| Crystal | Case | Theory | Remark | Intrinsic coercive field from the path's steepest slope (forward) [MV/cm] | Intrinsic coercive field from the path's steepest slope (backward) [MV/cm] |
|---|---|---|---|---|---|
| polar orthorhombic (Pca21) HfO2 with La on 6.25% of the cation sites and Nb on 6.25% of the cation sites | (001) film at 0% biaxial strain, one quasi-random Hf28La2Nb2O64 cell, uniform polarization reversal with the polar and spacer layers swapping roles | PBEsol | the same calculation in r2SCAN+rVV10 missed its lab check; real films switch at far lower fields | 14.3 | 23.6 |